When YPt4Au (F-43m) is calculated with r2SCAN meta-GGA, the zz component of the Pt electric-field-gradient tensor in its principal axis system is -17.3 ×10²¹ V/m², the EFG asymmetry (Pt) is 0.00 and the zz component of the Au electric-field-gradient tensor in its principal axis system is 0.00 ×10²¹ V/m².
When the hydrogen interstitial (H_i) in PbFCl-type SrClF is calculated with r2SCAN with HSE06 band edges (remark: further charges may be stable), the zero-phonon line energy E_ZPL for capture of a hole by the defect with charge -1 is 4.50 eV, the relaxation energy E_rel (hole capture, initial charge -1) is 1.48 eV, the average phonon energy ⟨ħω⟩ for hole trapping at a defect of charge -1 is 40 meV, the lower bound on the Huang–Rhys factor S for hole capture in charge state -1 is 37.3, the classical barrier for nonradiative hole capture in charge state -1 is 1.54 eV and the photoluminescence peak energy for radiative recombination of a valence-band hole with the defect in charge state -1 is 3.02 eV.
We ran r2SCAN with HSE06 band edges on Si on Ge's site in BaGeSi3O9 (P-6c2) (in the growth that favours it most) and found that its formation energy with the Fermi level at midgap is 0.21 eV.
We ran r2SCAN meta-GGA on CoIr (C2/m) and found that its Ir quadrupolar coupling constant CQ (absolute value) is 23.4 MHz and its frequency of the uppermost Ir NQR line is 11.8 MHz.
We ran r2SCAN meta-GGA on Ta2CoAu (P4mm) and found that its zz component of the Au electric-field-gradient tensor in its principal axis system is -5.42 ×10²¹ V/m² and its EFG asymmetry (Au) is 0.00.
We ran r2SCAN meta-GGA on LaIrIn4Ga (P4/mmm) and found that its zz component of the Ir electric-field-gradient tensor in its principal axis system is 1.65 ×10²¹ V/m² and its EFG asymmetry (Ir) is 0.00.
We ran r2SCAN with HSE06 band edges on substitutional tin on the bismuth site (Sn_Bi) in sillenite-type Bi12SiO20 (at the chemical potential limit most favorable to the defect) and found that its E_f(q = +1, EF = E_VBM) is -0.41 eV.
We ran r2SCAN + spin-orbit coupling on V2MnIr3 (Cmmm) and found that its orbital magnetic moment of vanadium with spins along the b axis is -0.004 Bohr magnetons.
When HgAu2F8 (P4/mcc) is calculated with r2SCAN + spin-orbit coupling, the thermopower S (undoped, a direction, 900 K) is -548 μV/K and the Seebeck coefficient along c at zero doping and T = 900 K is -1119 μV/K.
We ran r2SCAN + spin-orbit coupling on Ba3SrFe2O9 (P-3m1) and found that its anisotropy constant K is -0.0049 MJ/m³ and its anisotropy energy E_ani is -0.0032 meV per magnetic atom.
When YAl6Si18O2N30 (P1) is calculated with r2SCAN shifted to the HSE06 gap, the absorption coefficient at 589 nm from direct transitions is 4.4 per μm.
We ran r2SCAN meta-GGA on Y2Ni2Pt (Immm) and found that its zz component of the Pt electric-field-gradient tensor in its principal axis system is 19.8 ×10²¹ V/m² and its EFG asymmetry (Pt) is 0.86.
When the Mössbauer signal from 197Au nuclei in Y5Pd2Au (I4/mcm) is calculated with r2SCAN meta-GGA, the Au quadrupole splitting is 0.58 mm/s, the zz component of the Au electric-field-gradient tensor in its principal axis system is 5.43 ×10²¹ V/m² and the EFG asymmetry (Au) is 0.00.
We ran r2SCAN meta-GGA on Li3Ce2USe6 (C2/m) and found that its Ce 5d orbital occupancy per atom is 1.8, its Ce 4f orbital occupancy per atom is 1.2, its VBM-referenced center of mass of the occupied Ce 4f partial DOS is -0.48 eV, its U 6d orbital occupancy per atom is 2.0, its U 5f orbital occupancy per atom is 3.1 and its VBM-referenced center of mass of the occupied U 5f partial DOS is -0.30 eV.
When the Mössbauer signal from 193Ir nuclei in CrFeIr2 (P4/mmm) is calculated with r2SCAN meta-GGA, the Ir quadrupole splitting is 1.54 mm/s, the zz component of the Ir electric-field-gradient tensor in its principal axis system is 9.98 ×10²¹ V/m² and the EFG asymmetry (Ir) is 0.00.
We ran r2SCAN meta-GGA on PuGeOSe2 (P2_1/m) and found that its energy above the hull (EAH) is 24 meV per atom.